Ba3 Mg2 P4 [C2/m, monoclinic] was studied in r²SCAN+rVV10, where its C46 equals 6.0 GPa.
Ga1 I4 K2 Rb1 [P2/m, monoclinic] was studied in r²SCAN+rVV10, where its Ga 4p electron count per atom (filled states) equals 1.0, its I 5p electron count per atom (filled states) equals 5.6 and its normalized first moment of the occupied I 5p projected density of states about the VBM equals -1.20 eV.
Within r²SCAN+rVV10, C15H8ClNO2 [P-1] is found to have an electron m* at 8° relative to [01−1] of 4.2 m₀, an electron m* at 18° relative to [1−1−1] of 16 m₀ and an electron m* at 18° relative to [110] of 40 m₀.
magnesium metasilicate orthopyroxene was studied in DFT (r2SCAN), where its average Mg Bader charge equals 1.77 e, its average Si Bader charge equals 3.32 e and its average O Bader charge equals -1.70 e.
Within r²SCAN+rVV10, As5 Ba8 F1 [I-4, tetragonal] is found to have an E_form of -1.62 eV atom⁻¹.
Within DFT (r2SCAN), Cr2MnRh6 [C2/m] is found to have an E_form of -0.18 eV atom⁻¹.
Within DFT (r2SCAN), Hf2Ir3Al [P63/mmc] is found to have a plasma frequency of 3.86 eV, an rms electron group velocity at E_F of 3.78 ×10⁵ m/s, a ρ_0λ product of 13.4 ×10⁻¹⁶ Ω m², a lowest free-carrier plasma energy of 3.38 eV, an ω_p,max of 4.68 eV and an electrical resistivity times electron mean free path (ρ·λ) for transport along the best axis of 10.2 ×10⁻¹⁶ Ω m².
F9 Mn1 Ti2 [C2/m, monoclinic] was studied in hybrid DFT (HSE06), where its calculated energy gap for one spin direction equals 7.19 eV.
Ge1 Pt8 Ti2 [Immm, orthorhombic] was studied in DFT (r2SCAN), where its plasma frequency equals 2.04 eV, its rms electron group velocity at E_F equals 3.52 ×10⁵ m/s, its ρ_0λ product equals 49.0 ×10⁻¹⁶ Ω m², its lowest free-carrier plasma energy equals 1.87 eV, its ω_p,max equals 2.33 eV and its electrical resistivity times electron mean free path (ρ·λ) for transport along the best axis equals 34.3 ×10⁻¹⁶ Ω m².
Within hybrid DFT (HSE06), NZP-type CaHf4(PO4)6 is found to have a calculated direct band gap of 6.86 eV, a calculated electronic band gap E_g with SOC included of 6.85 eV and a calculated minimum vertical band gap in the presence of SOC of 6.85 eV.
anti-Ruddlesden-Popper Ca4Sb2O was studied in r²SCAN+rVV10, where its E above hull equals 0.0 meV/atom, its E_coh per atom equals 4.35 eV atom⁻¹, its ρ equals 3.95 g cm⁻³ and its ΔE_f with SOC equals -1.880 eV atom⁻¹.
Within DFT (r2SCAN), MnGe (manganese monogermanide) [P63/mmc, hexagonal] is found to have an average interband ε₂ between 800 and 2500 nm of 22.